DFT results

With r2SCAN, we obtain for MgO6TeZn2 (C2/c, no. 15) a first-order pressure coefficient of the electronic gap of 39.7 meV/GPa, a calculated dE_g/d ln V of -3.17 eV, a calculated change in the smallest direct energy gap per unit volumetric strain of -3.14 eV and a hydrostatic bulk modulus of 79.9 GPa.